With r2SCAN+rVV10, we obtain for the reaction O-H* + HfCl4 → O-HfCl3* + HCl at a full inhibitor layer of FC6H4NH2 (bound by FC6H4NH2 + OH* → C6H5NF* + H2O; 3.3 per nm²), less one molecule per cell, on amorphous HfO2 with 6.7 OH per nm² (1.19 nm² cell) (remark: one patch of a glass that a learned potential made) a Bader charge of the reacting Hf atom at the transition state of 2.51 e and a Bader charge of the reacting Cl atom at the transition state of -0.33 e.